Calculated properties

* AgAlSe<sub>2</sub> [P-4m2, #115], (001) in-plane biaxial strain of +3%: r2SCAN meta-GGA median energy of the optical transitions 5.747 eV, energy relative to the unstrained cell 8.564 meV/atom, mean in-plane stress, positive in tension 1.839 GPa
* Mg<sub>3</sub>BN<sub>3</sub> [P4/mmm, #123], +2% biaxial strain parallel to (001), zero out-of-plane strain: mBJ median energy of the optical transitions 8.723 eV
* SiCl<sub>3</sub> [R-3, #148], 1.5 GPa: HSE06+BSE median energy of the optical transitions 9.241 eV
* ε-Bi<sub>2</sub>O<sub>3</sub>, under uniaxial strain of +1% in the [100] direction: GGA-PBEsol median energy of the optical transitions 5.662 eV, energy relative to the unstrained cell 0.027 meV/atom, uniaxial stress, positive in tension 0.201 GPa
* W2MoS2Se2Te2 [P3m1]: DFT-LDA median energy of the optical transitions 3.643 eV
* CdPb<sub>3</sub>SSe<sub>3</sub> [Amm2, #38], Pm ordering: M06 median energy of the optical transitions 4.017 eV
* Ga4PAsSb2 [Amm2], at 0.5 GPa: r2SCAN meta-GGA median energy of the optical transitions 3.812 eV
* Ga<sub>4</sub>N<sub>3</sub>P [Cm, #8]: TASK median energy of the optical transitions 7.238 eV